SnAt₂ (P6₃mc, hexagonal) | PBEsol | calculated minimum direct band gap 0.970 eV
Ca₃Mg₆Sb₂PAs₃ (P31m, trigonal) | sX-LDA | calculated minimum direct band gap 1.664 eV | hole eff. mass (directional harmonic avg.) 0.276 m_e
B7N3P3As (Imm2) | r2SCAN | calculated minimum direct band gap 0.556 eV
Fr2AsOF5 (I4mm), -2.4% uniaxial strain along [110] | LDA | calculated minimum direct band gap 3.312 eV
Sc2SnTeSe4 (P1) | evGW0@r2SCAN | calculated minimum direct band gap 2.278 eV
In₄GaBN₆ (P3, trigonal) | r2SCAN | calculated minimum direct band gap 0.611 eV
La₂O₃ (Pnma, orthorhombic) | HSE06 | calculated minimum direct band gap 4.118 eV [lab value: La2O3 (C-form, Ia-3): optical gap 5.6 eV (film, onset of strong absorption, UV absorption edge)]
ScCsTe₂O₈ (P3̄m1, trigonal) | HSE06 | calculated minimum direct band gap 4.843 eV